HfTe2 (P-3m1), As_Te center, -2% biaxial strain in the (0001) plane, 1/18 doping; PBE+D3(BJ); DOS within ~0.4 eV of EF 0.298 states/eV per atom
CaMg14Nb (P-6m2); DFT (PBEsol); DOS within ~0.4 eV of EF 0.592 states/eV per atom